The (110) surface of SrCaSi (F-43m) (5.2 Å film) was studied in evGW0@r²SCAN, where its calculated smallest direct gap equals 1.634 eV.

Within DFT (r2SCAN), a neutral Ag-site vacancy (5-fold site) in LaAg$_2$Al$_2$ (P4/nmm, No. 129) (40-site supercell) is found to have a mean outward shift of the defect site's first shell of neighbours of -0.563 Å and a largest shift of a host atom of 2.151 Å.

Within r²SCAN+D3(BJ), BaZnO$_2$ (barium zincate) (Pna2$_1$, No. 33) is found to have a formation energy of -2.21 eV per atom.

Within hybrid DFT (HSE06), W replacing Mo in ordered MoAs$_{0.5}$P$_{0.5}$ (P$\bar{6}$m2, No. 187) (on 1 of 18 sublattice sites) is found to have a density of states within about 0.4 eV of the Fermi level of 0.348 states/eV per atom.

Within hybrid DFT (HSE06), the (11$\bar{2}$0) surface of BaRh$_2$Sb (R$\bar{3}$m, No. 166) (slab thickness = 9.0 Å) is found to have an ionization energy of 3.40 eV.

Within r²SCAN+SOC, Ga$_5$N$_2$P$_2$Sb (R3m, No. 160) is found to have a calculated band gap of 0.00 eV.

Ge$_5$Si (P2$_1$/m, No. 11) was studied in DFT (r2SCAN), where its electron effective mass equals 0.12 electron masses.

Within DFT (r2SCAN), Ag replacing Mg (next to 5 S and 1 Se) in ordered MgPbS$_{1.75}$Se$_{0.25}$ (C2/m, No. 12) (on 1 of 8 sublattice sites) is found to have a calculated widest gap near the Fermi level of 0.976 eV and a calculated gap between filled and empty levels of 0.000 eV.

Within PET-MAD-S 1.6 (machine-learned potential), BaAuSn$_3$ (I4mm, No. 107) is found to have a formation energy of -0.55 eV per atom.

Within PBEsol+D3(BJ), a neutral Zn-site vacancy in ZnN$_2$O$_6$ (Pa$\bar{3}$, No. 205) (36-site supercell) is found to have a net spin moment of the cell of 1.999 μB and a largest spin moment on one atom of 0.071 μB.

The (110) surface of TaRu$_2$In (P4/mmm, No. 123) (slab thickness = 4.5 Å) was studied in hybrid DFT (HSE06), where its calculated band gap equals 0.00 eV.

The (110) surface of Ba$_3$MgAg$_2$ (P4/mmm, No. 123) (slab thickness = 11.4 Å) was studied in r²SCAN+SOC, where its density of states within about 0.2 eV of the Fermi level equals 1.098 states/eV per atom.